DFT results

- ZrHfO$_4$ (Pc, #7), complex formed by a W-for-Hf substitution and a Ga-for-Hf substitution, polar orthorhombic phase, Hf and Zr in alternate (001) planes, charge -2, spin 3/2, about C1 symmetry, nucleus: W with 6 O at 2.05 to 2.20 Å, part of the defect and with the most spin: HSE06 (remark: transition-metal guests' couplings missed their lab check; much of the isotropic part may be the PAW potential's error; the PAW potential made test molecules' isotropic parts too large; the orbital term is left out, and may be large; the isotropic part lacks core polarization; in a test radical the isotropic part was over 25% off the all-electron value) principal ¹⁸³W hyperfine coupling constant (smallest in magnitude) -138 MHz, principal ¹⁸³W hyperfine coupling constant (second largest in magnitude) -144 MHz, tungsten-183 hyperfine interaction tensor eigenvalue of greatest magnitude -150 MHz
- Ge-I, W substitutional, at the measured lattice, charge 0, spin 1, about Td symmetry, nucleus: W with 4 Ge at 2.48 Å, part of the defect and with the most spin: HSE06 (remark: transition-metal guests' couplings missed their lab check; much of the isotropic part may be the PAW potential's error; the PAW potential made test molecules' isotropic parts too large; the orbital term is left out, and may be large; the isotropic part lacks core polarization; in a test radical the isotropic part was over 25% off the all-electron value) principal ¹⁸³W hyperfine coupling constant (smallest in magnitude) -39.2 MHz, principal ¹⁸³W hyperfine coupling constant (second largest in magnitude) -39.2 MHz, tungsten-183 hyperfine interaction tensor eigenvalue of greatest magnitude -39.2 MHz